Computed values

tungsten diarsenide (WAs2) [C2/m], ε_[010] = +1%, uniaxial by PET-OMat-S (machine-learned potential) -> ΔE vs. the undeformed cell 0.767 meV atom⁻¹, longitudinal stress in uniaxial tension (+) or compression (−) 1.354 GPa
lithium iodide (LiI) [P-3m1], ε_[1-100] = +1%, uniaxial by vdW-DF2 -> ΔE vs. the undeformed cell 0.139 meV atom⁻¹, longitudinal stress in uniaxial tension (+) or compression (−) 0.141 GPa
BaSr2O3 [Immm] by hybrid DFT (HSE06) -> calculated smallest direct gap 3.763 eV
La6AsP3Se2 [C2] by DFT (r2SCAN) -> frequency of the lowest Γ-point optical mode (negative values denote imaginary frequencies) 91.39 cm^-1
Ba2CaSnSe3S [Pm] by DFT (r2SCAN) (remark: without LO-TO splitting) -> highest phonon wavenumber at q = 0 (without LO–TO splitting) 196 cm^-1
NaRb2TlF6 [R-3] by hybrid DFT (HSE06) -> calculated smallest direct gap 5.676 eV
Sc2Se3 [C2/c] by DFT (r2SCAN) -> shear modulus (VRH average) 37.30 GPa, VRH-averaged elastic modulus E 91.23 GPa, Poisson's ratio (Voigt–Reuss–Hill average) 0.223, aggregate compressional wave velocity VP 4.836 km s⁻¹, S-wave velocity of the polycrystalline material 2.888 km s⁻¹
TiNbMoAl5 [P4/mmm] by SOGGA -> volume 15.5 Å3/atom